r²SCAN+rVV10 on rev-vdW-DF2 geometries run on bare Co(0001) surface, ordered monolayer of the carboxylic acid C12H22O2 (R-COOH → RCOO* + ½ H2, R = undec-10-enyl), Γ = 5.44 molecules nm⁻², 2/cell (remark: not checked against measurements; uncertain by about 0.2 μB) finished: change in the ferromagnetic slab's spin moment on coating = 0.2 μB per molecule
optB88-vdW on rev-vdW-DF2 geometries run on bare Ni(111) surface, ordered monolayer of the phosphonic acid C12H27O3P (R-PO(OH)2 → RPO3H* + ½ H2, R = dodecyl), Γ = 4.81 molecules nm⁻², 1/cell (remark: not checked against measurements; uncertain by about 0.2 μB) finished: change in the ferromagnetic slab's spin moment on coating = 0.2 μB per molecule